Simulation summary

PET-OMat-S (machine-learned potential) predicts that La2AlSi (Amm2, No. 38) has a lowest zone-centre optic mode frequency (negative when imaginary) of 77.13 cm-1.

PBEsol predicts that Hg6TeS5 (P31m, No. 157) has a lowest zone-centre optic mode frequency (negative when imaginary) of 22.22 cm-1.

PBEsol gives PtCo2Pd (P3m1) a lowest zone-centre optic mode frequency (negative when imaginary) of 64.05 cm-1.

SevenNet-l3i5 (machine-learned potential) gives Ti2CoCuAl4 (R-3m) a lowest zone-centre optic mode frequency (negative when imaginary) of 72.49 cm-1.

PBEsol predicts that tetrataenite (FeNi) (under 2 GPa) has a lowest zone-centre optic mode frequency (negative when imaginary) of 215.9 cm-1.

PET-OMAD-S (machine-learned potential) predicts that ordered Cd0.6Hg0.4S0.6Te0.4 (I-4m2, No. 119) has a lowest zone-centre optic mode frequency (negative when imaginary) of 14.90 cm-1.

MACE-MPA-0 (machine-learned potential) predicts that TiRu2MoN4 (P3m1, No. 156) has a lowest zone-centre optic mode frequency (negative when imaginary) of -52.04 cm-1.

PET-OMat-S (machine-learned potential) predicts that Nb4Mo3Ru (Pmmm) has a lowest zone-centre optic mode frequency (negative when imaginary) of 100.7 cm-1.